Formula & Symmetry & Case & Functional & Result \\
\hline
PbNa$_{2}$I$_{4}$ & Imma & ordered Imma structure with 62% unlike-atom pairs & r²SCAN & formation energy -1.3 eV/atom \\
La2Ir3GeSi4 & P-4m2 & at 1.5 GPa & r²SCAN & a-axis length 4.310 Å; cell parameter along the c axis 9.648 Å; density ρ 9.631 g/cm³; avg. NN distance r$_{NN}$ 2.584 Å; average Ge-site bond length (4 nearest neighbors) 2.516 Å \\
chalcopyrite MgGeAs$_{2}$ & - & - & LAK & cell volume per atom 26 Å3/atom \\
Ga$_{6}$Ba$_{5}$ & P$\bar{6}$m2 & - & r²SCAN & density ρ 5.424 g/cm³; avg. NN distance r$_{NN}$ 3.114 Å; a-axis length 5.955 Å; cell parameter along the c axis 11.02 Å; mean first-shell distance at the Ga site 3.140 Å \\
ordered Si$_{0.5}$Ge$_{0.5}$ & Pnnm & in the unit cell of SiSn & SevenNet-0 (machine-learned potential) & G$_{H}$ 22.86 GPa; E$_{VRH}$ 51.18 GPa; Poisson's ratio (Voigt–Reuss–Hill average) 0.120; longitudinal sound velocity v$_{l}$ (polycrystalline) 4.187 km s⁻¹; speed of sound (shear waves, polycrystal) 2.752 km s⁻¹; elastic Debye temperature θ$_{D}$ 296.5 K \\
Cu$_{4}$IrTi & F$\bar{4}$3m & +2.4% (001) biaxial strain & HISS & density of electronic states g(E) within roughly 0.2 eV on either side of the Fermi level 0.622 states/eV per atom; strain energy 13.03 meV/atom; average in-plane stress (tensile positive) 6.730 GPa \\
Cs$_{2}$SiS$_{3}$ & C2/m & +3% axial strain in the [100] direction & PBEsol+D3(BJ) & theoretical bandgap 2.9 eV \\
Al$_{4}$CoCu$_{5}$ & P4/mmm & - & GGA-PBEsol & cell volume per atom 13 Å3/atom \\
C14H8AuSb6O2 & P-1 & at 3 GPa & r2SCAN+D3(BJ) & density of electronic states g(E) within roughly 0.4 eV on either side of the Fermi level 0.091 states/eV per atom \\
InNiRhMn & Pmmm & - & DFT-LDA & net magnetic moment μ 1.1 μB per atom \\
GaCoFeRu & F$\bar{4}$3m & - & r²SCAN & net magnetic moment μ 1.2 μB per atom \\
NaCa4Ta3O12 & Im-3m & - & MACE-MPA-0 (machine-learned potential) & cell volume per atom 13 Å3/atom \\